Calculated properties

crystal	case	functional	remark	result
a 5-atom Ag cluster on bare GaN(10-10)	lowest form found, unreacted with the surface	PBEsol	the same calculation in r2SCAN+rVV10 missed its lab check	cluster binding energy per atom vs. separated adatoms on the surface (positive = bound) 0.79 eV; binding energy of one atom to the rest of the adsorbed cluster, relative to an isolated adatom (positive if bound) 1.08 eV; energy per metal atom referenced to the bulk phase of the metal 0.75 eV; average energy per atom needed to remove all atoms of the cluster from the surface to vacuum as free atoms 2.34 eV; fragmentation energy into adsorbed clusters of 3 and 2 atoms 0.86 eV
Mo_6 on NH-terminated TiN(111), NH filling every site of the next N layer	lowest-energy isomer identified, without surface reaction	RPBE	the same calculation in r2SCAN+rVV10 missed its lab check; rests on an intact structure that is metastable against reacting with the surface; an idealized termination	cluster binding energy per atom vs. separated adatoms on the surface (positive = bound) 0.98 eV; binding energy of one atom to the rest of the adsorbed cluster, relative to an isolated adatom (positive if bound) 1.29 eV; energy per metal atom referenced to the bulk phase of the metal 2.20 eV; average energy per atom needed to remove all atoms of the cluster from the surface to vacuum as free atoms 3.45 eV; fragmentation energy into adsorbed clusters of 4 and 2 atoms 2.06 eV; fragmentation energy into adsorbed clusters of 3 and 3 atoms 2.48 eV
Ru_3 supported on Si(100)(2×1)-Cl, two Cl per dimer (one on each dimer atom)	most stable structure found, including reactions with the surface	r2SCAN+rVV10	this method missed its lab check; an atom lies within the surface; it reacts with the surface, and a lower structure may well be missing	cluster binding energy per atom vs. separated adatoms on the surface (positive = bound) 0.68 eV; energy per metal atom referenced to the bulk phase of the metal 1.34 eV; average energy per atom needed to remove all atoms of the cluster from the surface to vacuum as free atoms 5.33 eV
3-atom Mo nanocluster on the (101) face of α-cristobalite SiO$_2$ carrying 2.4 Me3SiO groups/nm² and 2.4 OH groups/nm²	lowest-energy isomer identified, without surface reaction	PBEsol	the same calculation in r2SCAN+rVV10 missed its lab check; an atom lies within the surface; may include a change of the surface itself; rests on an intact structure that is metastable against reacting with the surface; the program warned about an electronic state	cluster binding energy per atom vs. separated adatoms on the surface (positive = bound) 2.67 eV; binding energy of one atom to the rest of the adsorbed cluster, relative to an isolated adatom (positive if bound) 3.11 eV